Simulation summary

We ran LDA on Na2IrBr5 (P4/mmm) and found that its E_f is -1.1 eV per atom.
When WSnPt₂S₈ (C2/m) is calculated with PET-OMat-S (machine-learned potential), the E_f is -0.3 eV per atom.